Calculated properties

Crystal, Case, Functional, Remark, Length of the shortest tungsten–tungsten bond [Å], Maximum W–W bond length [Å], W–S(ads) bond length [Å]
bare W(110) slab, "surface W atom (bonded to 10 W, and to S of the adsorbate; level with the adsorbate-free surface's top heavy atom; one of 2 alike) beside reacted BuSH (split into C4H9S (on W) and H (on W)), 0.88 nm⁻² coverage", r²SCAN+rVV10, other products may be lower, 2.71, 3.24, 2.41